compound & space group & functional & result \\
\hline
bismuth gallium aluminum arsenide BiGa2Al3As6 & P3m1 & DFT (LDA) & lowest zone-center optical phonon frequency (negative if imaginary) -25.16 cm⁻¹ \\
BaAgBiS3 & P21/m & DFT-PBEsol & computed direct gap E_g,dir 1.145 eV \\
Ca-Rh-Zn compound Ca2Rh3Zn & R-3m & MS-B86bl & ΔH_f -0.38 eV/atom \\
RuCu & Amm2 & DFT-PBEsol & room-temperature resistivity 41.4 μΩ-cm \\